[PBE+D3] β-NaS (space group #194), +3% (11-20) biaxial strain, out-of-plane dimension fixed (remark: doubtful): directionally averaged hole effective mass (harmonic mean) = 0.975 m0
[PW91] CdSn3O4, sheet (remark: doubtful): directionally averaged hole effective mass (harmonic mean) = 3.957 m0
[rSCAN] Ga3 Gd1 O6 (space group #8): directionally averaged hole effective mass (harmonic mean) = 1.504 m0, largest local magnetic moment (spin contribution) = 6.746 μB
[LDA] Al1 Ga3 O6 (space group #8): directionally averaged hole effective mass (harmonic mean) = 3.362 m0
[PBE] O6 Sn1 Sr1 Ti2 (space group #99): directionally averaged hole effective mass (harmonic mean) = 0.690 m0
[PBE] ZrSiC2 (space group Cm): directionally averaged hole effective mass (harmonic mean) = 0.524 m0
[LDA] S2 Sn1, isolated sheet, +1% in-plane biaxial strain: directionally averaged hole effective mass (harmonic mean) = 0.453 m0
[LDA] Al3 As1 P2 (space group #25), under +1.2% shear between [001] and [100]: directionally averaged hole effective mass (harmonic mean) = 0.304 m0